HSE gives PaTh₆La₂S₁₀ (C2/m, monoclinic) a theoretical bandgap energy of 0.0 eV.
HSE predicts that LiVO₃·H₂O (P1, triclinic) has a theoretical bandgap energy of 4.1 eV.
r²SCAN predicts that Mn₅KGe₃ (P4/mmm, tetragonal) has a theoretical bandgap energy of 0.0 eV.
HSE predicts that La3Nb3O11 (Pnnn) has a theoretical bandgap energy of 1.1 eV.
G0W0 with spin-orbit coupling gives Ca₂Cs₇H₁₁ (I4/mmm, tetragonal) a theoretical bandgap energy of 5.0 eV.
r²SCAN predicts that Zr2CO (P4/mmm) has a theoretical bandgap energy of 0.0 eV.
GGA-PBEsol predicts that Pt₃NiSi₄ (Pm, monoclinic) has a theoretical bandgap energy of 0.0 eV.
DD-RSH-CAM with spin-orbit coupling predicts that CdHgK₂F₆ (P2₁/c, monoclinic) has a theoretical bandgap energy of 7.3 eV.